DFT results

## L12 PtCu$_3$, ε$_{biax}$ = -1.2% in the (001) plane
LDA results
density of states N(E) averaged over approximately E$_F$ ± 0.2 eV: 0.470 states/eV per atom

## W$_2$N [P6$_3$/mmc]
BEEF-vdW results
lowest zone-centre optic mode frequency (negative when imaginary): 44.39 cm-1

## Ac4Se3STe2 [Cm], +1% uniaxial strain along [010]
GGA-PBEsol results
V/N: 34 Å³ per atom

## CsRb$_2$NaF$_4$ [Imm2]
PET-MAD-S 1.6 (machine-learned potential) results
remark: without LO-TO splitting
highest phonon wavenumber at q = 0 (without LO–TO splitting): 320 cm-1